Q: What does optB88-vdW on rev-vdW-DF2 geometries give for an ordered monolayer of the phosphonic acid C11H23O3P (R-PO(OH)2 → RPO3H* + ½ H2, R = undec-10-enyl) on bare W(110) (4.04 molecules per nm², 2 per cell) (remark: this kind of calculation missed its lab check; such changes were mostly too negative; noisy by about 0.05 eV)?
A: The work function shift ΔΦ on coating is -2.60 eV.

Task: estimate the transition-state theory on RPBE//r2SCAN+rVV10 result for the reaction O-H* + SiH3Cl → O-SiH3* + HCl (first ligand exchange) on a-SiO₂ slab with a surface OH concentration of 4.1 per nm² (simulation box cross-sectional area: 1.45 nm2) (remark: r2SCAN+rVV10 missed its lab check on barriers; one patch of a glass that a learned potential made).
Answer: log10 of the reaction rate per free site (s⁻¹) from the gas phase at 1 Torr and 100 °C -16.4, log10 of the reaction rate per free site (s⁻¹) from the gas phase at 1 Torr and 200 °C -12.7, log10 of the reaction rate per free site (s⁻¹) from the gas phase at 1 Torr and 300 °C -10.3 and log10 of the reaction rate per free site (s⁻¹) from the gas phase at 1 Torr and 400 °C -8.6

Q: What does DD-PBE0 on HSE06 geometries give for the H-Sn pair (Hᵢ–Sn_Ga) in gallium(III) arsenide (GaAs) (charge +1, spin 1/2, about C3v symmetry, nucleus: Ga with 4 As at 2.44 to 2.48 Å and 1 H at 2.74 Å, 4.1 Å from the atom with the most spin, mean of 3 alike) (remark: this charge is never the stable one)?
A: The Voronoi spin population of the atom is 0.011 electrons.

Task: estimate the harmonic transition-state theory on rev-vdW-DF2 result for the elementary step TaBr₅(ads) + Si(ads) → TaBr₄(ads) + SiBr(ads) on Si-terminated TaSi₂(10-12) at a precoverage of 11.8 Si nm⁻² (slab area 1.53 × 10⁻¹⁴ cm² per cell) (remark: this method missed its lab check on clean surfaces' barriers; the surface itself rearranges; may be too fast, as any rise to the separated fragments isn't counted).
Answer: log10 of the forward reaction rate per site in s⁻¹ at unit coverages and 200 °C 5.8, log10 of the forward reaction rate per site in s⁻¹ at unit coverages and 300 °C 7.1 and log10 of the forward reaction rate per site in s⁻¹ at unit coverages and 400 °C 8.0

Task: estimate the RPBE//rev-vdW-DF2 result for CH₃OH* → CH₃O* + H* on Ru(0001) with 1.3 2,3-dimethylbutadiene molecules per nm² preadsorbed (1.59 nm² cell, dmbd: 2,3-dimethylbutadiene) (remark: the clean surface's cell may differ in width).
Answer: change in apparent activation energy relative to the clean surface, both measured from the gas phase 0.07 eV

Task: estimate the r²SCAN result for an O atom (neighbours Zn at 1.96 Å (which has 3 O), In at 2.12 Å (5 O), In at 2.25 Å (5 O), In at 2.26 Å (6 O); 2.36 Å from the defect) at an O vacancy holding one H (charge 0; as H on metal; the missing O was bonded to 1 In, 1 Ga and 2 Zn; nearest metals Zn at 1.9 Å, Ga at 1.9 Å, Zn at 2.4 Å, In at 2.4 Å and Ga at 2.6 Å) in amorphous In-Ga-Zn oxide (In:Ga:Zn = 3:2:1) (remark: not checked against measurements; a learned potential made the glass; this form is never the stable one in HSE06).
Answer: oxygen-17 isotropic hyperfine coupling (HFC) -33.4 MHz, principal ¹⁷O hyperfine coupling constant of smallest magnitude -22.9 MHz, principal ¹⁷O HFCC (middle in magnitude) -23.1 MHz and oxygen-17 principal hyperfine parameter A of largest magnitude -54.1 MHz

Task: estimate the rev-vdW-DF2//r2SCAN+rVV10 result for AlN(10-10) with one NH₂ on each top Al and one H on each top N, after adsorption of 8.6 HCl per nm² (periodic surface cell, 0.93 nm² in area) (remark: a rebuilt layer, which a real surface needn't reach).
Answer: vacuum-level shift ΔE_vac from the unmodified surface, with the slab-interior potential as reference 1.10 eV

Q: What does transition-state theory with Eckart tunneling on ωB97M-V//ωB97X-D3(BJ) give for the ligand redistribution ReF₆(g) + TiCl₄(g) → ReClF₅(g) + TiCl₃F(g) (remark: not checked against measurements; strong spin-orbit coupling is left out)?
A: The base-10 logarithm of the high-pressure-limit probability of reaction per collision at 100 °C is -13.1, the base-10 logarithm of the high-pressure-limit probability of reaction per collision at 200 °C is -11.5, the base-10 logarithm of the high-pressure-limit probability of reaction per collision at 300 °C is -10.5 and the base-10 logarithm of the high-pressure-limit probability of reaction per collision at 400 °C is -9.7.